DFT (r2SCAN) run on ordered Sr₀.₅Ca₀.₅Al [Amm2] finished: resistivity × MFP, worst axis = 30.9 ×10⁻¹⁶ Ω m²
DFT (r2SCAN) run on Cs₃Au₂ [Pnma] finished: resistivity × MFP, worst axis = 83.4 ×10⁻¹⁶ Ω m²
DFT (r2SCAN) run on Pd2PtZn5 [I4/mmm] finished: resistivity × MFP, worst axis = 13.5 ×10⁻¹⁶ Ω m²
DFT (r2SCAN) run on Ca₂Au₄Ga₃Sb [P4̄m2] finished: resistivity × MFP, worst axis = 23.4 ×10⁻¹⁶ Ω m²
DFT (r2SCAN) run on Zr₂Ta₄Sn₃C₃ [C2/c] finished: resistivity × MFP, worst axis = 46.0 ×10⁻¹⁶ Ω m²
DFT (r2SCAN) run on Sr₂AuGa₅ [Cmcm] finished: resistivity × MFP, worst axis = 38.6 ×10⁻¹⁶ Ω m²
DFT (r2SCAN) run on ScNi3Zn2 [P6/mmm] finished: resistivity × MFP, worst axis = 17.2 ×10⁻¹⁶ Ω m²
DFT (r2SCAN) run on Ti₅RhPt₄ [P4/mmm] finished: resistivity × MFP, worst axis = 13.7 ×10⁻¹⁶ Ω m²
DFT (r2SCAN) run on AgIn4Sn4 [I-42m] finished: resistivity × MFP, worst axis = 12.8 ×10⁻¹⁶ Ω m²
DFT (r2SCAN) run on TaNb₂ [I4/mmm] finished: resistivity × MFP, worst axis = 5.64 ×10⁻¹⁶ Ω m²
DFT (r2SCAN) run on Sr3ScIn12 [P4/mmm] finished: resistivity × MFP, worst axis = 16.5 ×10⁻¹⁶ Ω m²
DFT (r2SCAN) run on Ca₃Pt₉GeB₂ [P3̄m1] finished: resistivity × MFP, worst axis = 24.2 ×10⁻¹⁶ Ω m²
DFT (r2SCAN) run on Ba6AgAu2 [Pnnm] finished: resistivity × MFP, worst axis = 68.7 ×10⁻¹⁶ Ω m²
DFT (r2SCAN) run on ScMg₂In [Amm2] finished: resistivity × MFP, worst axis = 22.2 ×10⁻¹⁶ Ω m²
DFT (r2SCAN) run on LaCuZnSi₂ [I4̄m2] finished: resistivity × MFP, worst axis = 28.9 ×10⁻¹⁶ Ω m²
DFT (r2SCAN) run on ZnIn2Sn [P4/mmm] finished: resistivity × MFP, worst axis = 9.09 ×10⁻¹⁶ Ω m²
DFT (r2SCAN) run on K₂SrIn₇ [Cmcm] finished: resistivity × MFP, worst axis = 51.4 ×10⁻¹⁶ Ω m²
DFT (r2SCAN) run on LaCuC [C2/m] finished: resistivity × MFP, worst axis = 25.9 ×10⁻¹⁶ Ω m²
DFT (r2SCAN) run on CaAl₂Ge₂ [P6₃/mmc] finished: resistivity × MFP, worst axis = 123 ×10⁻¹⁶ Ω m²
DFT (r2SCAN) run on MgHf₂Zn₆ [P6/mmm] finished: resistivity × MFP, worst axis = 27.3 ×10⁻¹⁶ Ω m²
DFT (r2SCAN) run on ZrAu [P4/nmm] finished: resistivity × MFP, worst axis = 18.7 ×10⁻¹⁶ Ω m²
DFT (r2SCAN) run on La₄Pd₂Ag₅ [P2/m] finished: resistivity × MFP, worst axis = 26.5 ×10⁻¹⁶ Ω m²
DFT (r2SCAN) run on VFeCo₄Ga₂ [R3̄m] finished: resistivity × MFP, worst axis = 472 ×10⁻¹⁶ Ω m²
DFT (r2SCAN) run on Y₂ZrIr₃ [P6₃/mmc] finished: resistivity × MFP, worst axis = 31.1 ×10⁻¹⁶ Ω m²